Calculated properties

[PBEsol] ordered In₀.₇₅Ga₀.₂₅As (R3m, #160): formation energy = -0.23 eV/atom
[revTPSS] HfTi₃C₂N₂ (Pmm2, #25) (remark: doubtful: it includes the strain energy of another functional's geometry): formation energy = -1.44 eV/atom